Formula	Symmetry	Case	Method	Remark	Result
PtGe3Ni2Si3	Amm2	at 4 GPa	BLYP	doubtful	density of states within about 0.2 eV of the Fermi energy 0.379 states/eV per atom
Au2Ba2STeF2	P4mm	-	MN15	-	calculated direct band gap 2.820 eV
Si3CGe2	P-4m2	-	r²SCAN-L	-	calculated bandgap 0.00 eV
NiCoCaGe2	I-4m2	-1% (001) biaxial strain	PBEsol	-	density of states within about 0.2 eV of the Fermi energy 0.663 states/eV per atom; near-E_F spin polarization 7.71 %; largest on-site spin moment 0.469 Bohr magnetons; magnetocrystalline anisotropy energy E_MCA (positive favors an easy axis) -0.003 meV per atom; MCA energy density (+ easy axis, − easy plane) -0.032 MJ/m³; M_orb for the most magnetic atomic species 0.035 Bohr magnetons